[r2SCAN+rVV10] LaRhO3 [Pnma]: modulus of rigidity = 63 GPa, Young's modulus = 170 GPa
[the RPA on a reaction (on r2SCAN's orbitals, with some energies from r2SCAN)] Sr3ZnSn3 [Imm2], reaction: uptake_N2 (remark: from its rivals): energy released by reactive uptake of N2 in the random-phase approximation = 0.57 eV per molecule
[r2SCAN+rVV10] SeO [P1, triclinic]: heat of formation = -0.54 eV atom⁻¹
[r2SCAN+rVV10] Rh2Si2Se [Pbcn]: magnetization M = 0.00 μB/atom